First-principles data

As measured, undoped OsP4 (r, CdP4 type, P21/c) has a band gap of 0.4 eV (powder, 300 to 500 K, thermal gap, twice the resistivity activation energy, resistivity vs temperature). Within DD-r2SCANH, a Ru_Os center in alpha-OsP₄ (1-in-6 replacement) is found to have a calculated widest DOS gap near the Fermi level E_F of 1.208 eV and a calculated E_LUMO − E_HOMO of 1.208 eV. Within HSE06+D3(BJ), Mo3ReS4Se4 in Pmm2 is found to have a mean density of states in a window of roughly ±0.4 eV centred on E_F of 0.176 states/eV per atom. Bi₂Ca₃NaH in Immm, #71 was studied in PET-OMAD-S (machine-learned potential), where its mean atomic volume equals 26 Å³ per atom. Within r2SCAN, the (101̄0) facet of In₄Ag₂PdLa in R3̄m, #166 (4.0 Å thick film) is found to have a ⟨d_NN⟩ of 2.800 angstrom, a vertical distance between the film's topmost and bottommost nuclei of 3.683 angstrom and a closest atom–atom distance of 2.625 angstrom. Within HSE06+D3, H₆SeSBr₂ in R3m, #160 is found to have a calculated bandgap of 5.5 eV. A neutral Sn_Hf center in SnHfS₂Te₂ in P3̄m1, #164 (24 atoms per supercell, pure elements as reference) was studied in HSE06+D3(BJ) (remark: doubtful: it includes the strain energy of another functional's geometry), where its defect formation enthalpy ΔH_f equals 3.2 eV. Within r2SCAN+SOC, an Al_Sn center in Sn₃Cu₁₀ in P6₃/m, #176 (1-in-6 replacement) (remark: doubtful: it includes the strain energy of another functional's geometry) is found to have an energy of substitution of -0.8 eV. Within PBEsol, a Cd_Ga center (site 2 of 3) in Ga₈RuZr₂ in P4/mmm, #123 (1-in-32 replacement) is found to have an energy of substitution of 0.2 eV. The (010) facet of BeGeN₂ in Pna2₁, #33 (8.9 Å thick film) was studied in PBEsol, where its VBM depth below vacuum equals 6.0 eV. Within PBEsol, Ni₅Pt₂Co₂Mn₃ in Pm, #6 is found to have a mean density of states in a window of roughly ±0.4 eV centred on E_F of 1.273 states/eV per atom, a spin polarisation of the electronic states near the Fermi level of 18.45 % and a maximum spin magnetic moment on a single atom of 2.968 μB. A neutral Vac_Li center in tetragonal antiperovskite Li₂HOCl (40 atoms per supercell, pure elements as reference) was studied in LDA (remark: doubtful: it includes the strain energy of another functional's geometry), where its defect formation enthalpy ΔH_f equals 5.0 eV. Within HSE06+D3(BJ), Ti₂STe₃ in Pm, #6 is found to have a calculated bandgap of 0.0 eV. Within PBEsol, GaPd₂Ba in Pmmn, #59 is found to have a compression modulus of 57 GPa. A neutral Te_Ti center in TiZrSe₃Te in P3m1, #156 (supercell of 54 atoms) was studied in HSE06+D3(BJ), where its mean density of states in a window of roughly ±0.4 eV centred on E_F equals 0.145 states/eV per atom. Within r2SCAN+rVV10, an Ag_Ni center (next to 3 Ge, 3 Ni, 1 Pt and 3 Si) in Ni₅Pt₃Ge₃Si₅ in Cm, #8 (1-in-10 replacement) (remark: doubtful: it includes the strain energy of another functional's geometry) is found to have an energy of substitution of 2.3 eV. Within r2SCAN, the (112̄0) facet of Ru in R3̄m, #166 (4.0 Å thick film) is found to have a mean density of states in a window of roughly ±0.2 eV centred on E_F of 1.416 states/eV per atom.